{"formula": "1L-ZrSe2 contacted by VS2", "xc": "r²SCAN+rVV10", "unrelaxed work of separation [J/m²]": 0.278, "spacing [Å]": 3.29, "work function of the contact [eV]": 5.68, "change of vacuum level on adding the sheet [eV]": -0.113}
{"formula": "F-43m ZnTe(110) on R-3c Al2O3(0001)", "xc": "r²SCAN+rVV10", "work of separation [J/m²]": 0.519, "shortest distance across [Å]": 1.94, "interface dipole [eV]": 0.353}
{"formula": "Cmce P(010) on Pa-3 RuTe2(110)", "xc": "r²SCAN+rVV10", "work of separation [J/m²]": 0.434, "shortest distance across [Å]": 2.32, "interface dipole [eV]": -0.102}
{"formula": "P4/mbm Mo3B2(110) on Fd-3m C(110), lattice match 2", "xc": "r²SCAN+rVV10", "shortest distance across [Å]": 1.56}